NbSc$_2$Zn(110) surface (space group P4/mmm), film thickness 4.3 Å | rVV10 | calculated band-gap energy: 0.00 eV
AlTi$_4$(100) surface (space group Imma), film thickness 8.8 Å | HSE | calculated band-gap energy: 0.00 eV
Mg$_4$NiRh (space group I422) | r2SCAN+rVV10 | calculated band-gap energy: 0.00 eV
La$_2$PdRh$_2$(100) surface (space group Immm), film thickness 4.6 Å | vdW-DF2 | calculated band-gap energy: 0.00 eV
CaBiO2Cl (space group P21/m) | GW (G₀W₀@PBE) | calculated band-gap energy: 4.95 eV
MgGaAs (space group C2), (001) surface, 7.5 Å film | rVV10 | calculated band-gap energy: 0.00 eV
Nb$_4$Ta$_3$(110) surface (space group I4/mmm), film thickness 4.6 Å | GGA-PBEsol | calculated band-gap energy: 0.00 eV
BaGePRh$_2$(100) surface (space group I4mm), film thickness 8.0 Å | HSE | calculated band-gap energy: 0.00 eV
Al (space group P4$_1$32) | GGA-PBEsol | calculated band-gap energy: 0.00 eV; vs experimental value: Al (Fm-3m): band gap = 0 eV (a metal, no gap)
Mn$_7$Zr$_6$(10$\bar{1}$1) surface (space group R$\bar{3}$m), film thickness 12.5 Å | GGA-PBEsol | calculated band-gap energy: 0.00 eV
GeLaNi(100) surface (space group P4/nmm), film thickness 4.2 Å | BLYP | calculated band-gap energy: 0.00 eV
Ba$_2$Bi$_2$Zn (space group Ibam) | r²SCAN | calculated band-gap energy: 0.41 eV
Bi$_3$Hf$_2$Sb$_3$ (space group Cm) | HSE | calculated band-gap energy: 0.00 eV
Rb2K2LiAgAs2 (space group P-1) | vdW-DF | calculated band-gap energy: 1.12 eV
F$_6$PbPd(11$\bar{2}$0) surface (space group R$\bar{3}$m), film thickness 7.3 Å | HSE | calculated band-gap energy: 3.64 eV
SnV$_7$(100) surface (space group I4/mmm), film thickness 10.6 Å | HSE | calculated band-gap energy: 0.00 eV
LuO$_4$P(001) surface (space group I4$_1$/a), film thickness 11.0 Å | GGA-PBEsol | calculated band-gap energy: 5.03 eV; vs experimental value: bulk LuO4P (I41/amd): band gap = 8.3 eV
PdZn$_3$(111) surface (space group Pm$\bar{3}$m), film thickness 8.8 Å | GGA-PBEsol | calculated band-gap energy: 0.00 eV
TiSiO4 (space group Cmmm), (010) surface, 12.6 Å film | HSE | calculated band-gap energy: 2.62 eV
Rh$_2$Ti (space group Pnma) | HSE | calculated band-gap energy: 0.00 eV
Hg$_3$STe$_2$ (space group Imm2) | r2SCAN+rVV10 | calculated band-gap energy: 0.00 eV
Al$_5$As$_2$N$_3$ (space group C2) | r²SCAN | calculated band-gap energy: 1.43 eV
ordered AgCl$_{0.5}$Br$_{0.5}$(100) surface (space group Fmm2), film thickness 11.2 Å | r²SCAN | calculated band-gap energy: 2.07 eV
Rh$_3$Ti$_2$(001) surface (space group I4/mmm), film thickness 7.5 Å | HSE12 | calculated band-gap energy: 0.00 eV
Fe$_4$Mn$_2$Ni (space group Imm2) | GGA-PBEsol (remark: doubtful: it relaxed to a cell whose proportions differ from the given one's by over 8%) | calculated band-gap energy: 0.00 eV
BrHK$_2$O (space group P2$_1$/m) | HISS+SOC | calculated band-gap energy: 5.75 eV
WMoS3Se (space group P2/m) | rev-vdW-DF2 | calculated band-gap energy: 0.85 eV
Bi$_2$Rh$_2$Y(010) surface (space group Pmmn), film thickness 9.5 Å | HSE | calculated band-gap energy: 0.00 eV
Br$_2$ClCs$_2$IPt (space group Pm) | r2SCAN0 | calculated band-gap energy: 3.81 eV
Al$_2$Ir$_2$La, (100)-cut slab, ~8 Å thick, indexed on the ordered crystal's axes, outermost Al replaced by Cd | GGA-PBEsol | calculated band-gap energy: 0.00 eV
Ag$_2$FeSe$_4$Sn (space group Pmn2$_1$) | TM (remark: not the ground state) | calculated band-gap energy: 0.00 eV
ordered In$_{0.5}$Al$_{0.5}$S(110) surface (space group C2/m), film thickness 5.1 Å | GGA-PBEsol | calculated band-gap energy: 2.55 eV